Relaxed structures from a DFT study of Ga on Si's site next to O on C's site in SiC (P63mc); 4H polytype, on the Si site with 4 C at 1.89 to 1.90 Å and the C site with 4 Si at 1.88 to 1.90 Å

They can include metastable forms, forms that only their symmetry keeps from distorting, and reference structures, such as a clean host or a free molecule. Many lattices were held, and may come from another functional. Learned potentials proposed many of the starting structures, and made any amorphous part.

A supercell with the defect (79 C, 1 Ga, 1 O and 79 Si atoms, charge +1), relaxed in r2SCAN:
160
Lattice="-6.1558 10.6622 0 7.6948 -2.6655 -10.0772 -12.3116 -5.3311 0" pbc="T T T"
Si -3.078 -5.331 -10.076
Si -0.006 -5.327 -10.073
Si -4.617 -2.668 -10.076
Si -1.541 -2.667 -10.075
Si 1.542 -2.661 -10.076
Si -3.077 -0.008 -10.073
Si 0.006 0 -10.075
Si 6.155 -0.002 -10.076
Si -10.769 2.665 -10.076
Si 1.541 2.661 -10.075
Si 4.616 2.667 -10.076
Si 0.008 5.335 -10.071
Si -4.68 2.628 -10.031
Si -1.476 2.63 -10.03
Si -3.077 5.403 -10.03
C -6.157 -5.332 -8.189
C -3.077 -5.331 -8.188
C -7.695 -2.664 -8.19
C -4.617 -2.664 -8.188
C -1.54 -2.666 -8.189
C 1.538 -2.668 -8.191
C 4.616 -2.67 -8.193
C -9.232 0.001 -8.19
C -6.155 0.003 -8.193
C -3.077 0.001 -8.191
C -0.003 0.001 -8.19
C 3.074 0.001 -8.194
C -10.771 2.667 -8.189
C -7.692 2.665 -8.193
C -4.61 2.67 -8.185
C -1.545 2.67 -8.184
C 1.537 2.667 -8.19
C -6.154 5.332 -8.191
C -3.077 5.323 -8.185
C 0.002 5.332 -8.188
Si -4.618 -6.219 -7.556
Si -6.157 -3.555 -7.557
Si -3.08 -3.555 -7.555
Si -0.004 -3.552 -7.555
Si -7.696 -0.889 -7.557
Si -4.619 -0.887 -7.561
Si -1.54 -0.892 -7.555
Si 1.538 -0.888 -7.558
Si 4.612 -0.889 -7.564
Si -9.235 1.777 -7.557
Si -6.166 1.771 -7.551
Si 3.08 1.777 -7.558
Si -7.695 4.441 -7.562
Si 1.544 4.444 -7.555
Si -3.079 7.119 -7.55
Si 0.003 7.112 -7.555
Si -3.078 1.766 -7.546
Si 0.01 1.771 -7.549
Si -4.627 4.449 -7.546
Si -1.527 4.449 -7.544
C -7.71 -6.228 -5.677
C -9.236 -3.554 -5.664
C -6.157 -3.555 -5.661
C -3.08 -3.554 -5.66
C -10.772 -0.888 -5.663
C -7.694 -0.887 -5.664
C -4.617 -0.874 -5.676
C -1.542 -0.888 -5.663
C 1.533 -0.889 -5.666
C -12.312 1.778 -5.663
C -9.232 1.778 -5.663
C -6.153 1.779 -5.663
C -3.076 1.781 -5.662
C -0.002 1.779 -5.662
C -10.774 4.444 -5.66
C -7.683 4.437 -5.675
C -4.614 4.442 -5.662
C -1.537 4.444 -5.661
C -6.158 7.107 -5.663
C -3.082 7.104 -5.663
Si -6.176 -5.342 -5.053
Si -4.618 -2.644 -5.052
Si -9.217 5.322 -5.052
Si -10.771 -2.664 -5.038
Si -7.695 -2.666 -5.041
Si -1.541 -2.666 -5.039
Si -12.307 0.003 -5.036
Si -9.232 0.001 -5.039
Si -6.157 0.002 -5.039
Si -3.077 0.003 -5.038
Si -0.003 -0.001 -5.038
Si 3.072 -0.001 -5.041
Si -10.772 2.667 -5.04
Si -7.693 2.665 -5.039
Si -4.615 2.666 -5.035
Si -1.536 2.668 -5.034
Si -6.153 5.331 -5.038
Si -3.076 5.331 -5.034
Si -4.621 7.997 -5.039
Si -1.541 7.993 -5.039
C -9.253 -5.331 -3.15
C -10.773 -2.666 -3.15
C -4.616 -2.557 -3.175
C -12.408 5.275 -3.175
C -9.14 5.278 -3.174
C -4.619 7.995 -3.152
C -7.695 -2.667 -3.149
C -12.309 0 -3.149
C -9.234 -0.001 -3.15
C -6.163 0.011 -3.149
C -3.069 0.015 -3.148
C -0.005 0 -3.15
C -13.86 2.649 -3.149
C -10.772 2.667 -3.148
C -7.688 2.654 -3.148
C -4.614 2.665 -3.15
C -1.535 2.67 -3.149
C -6.137 5.331 -3.149
C -3.074 5.326 -3.149
C -7.696 7.996 -3.148
Ga -10.774 6.219 -2.715
Si -7.71 -4.45 -2.538
Si -10.78 -4.443 -2.523
Si -12.308 -1.775 -2.519
Si -9.234 -1.778 -2.523
Si -6.156 -1.763 -2.538
Si -3.076 -1.762 -2.537
Si -13.851 0.881 -2.522
Si -10.771 0.888 -2.522
Si -7.695 0.887 -2.524
Si -4.617 0.89 -2.524
Si -1.536 0.895 -2.521
Si -12.324 3.544 -2.537
Si -9.221 3.547 -2.537
Si -15.393 3.552 -2.525
Si -6.153 3.553 -2.524
Si -3.075 3.553 -2.519
Si -7.68 6.213 -2.537
Si -4.608 6.218 -2.522
Si -6.156 8.885 -2.522
C -10.764 -4.442 -0.626
C -12.311 -1.779 -0.624
C -9.231 -1.778 -0.625
C -6.146 -1.804 -0.63
C -13.846 0.894 -0.625
C -10.772 0.89 -0.625
C -7.697 0.887 -0.626
C -4.616 0.886 -0.627
C -1.538 0.881 -0.625
C -15.387 3.555 -0.628
C -12.291 3.576 -0.629
C -9.251 3.575 -0.629
C -6.158 3.555 -0.627
C -3.077 3.555 -0.624
C -13.82 6.225 -0.63
C -7.722 6.225 -0.628
C -4.623 6.222 -0.625
C -9.242 8.856 -0.63
C -6.156 8.884 -0.625
O -10.771 6.22 -0.419
Si -3.08 0.002 0.001
Si -13.856 2.667 0
Si -4.616 2.667 -0.002
Si -15.39 5.325 0
Si -4.616 7.997 0
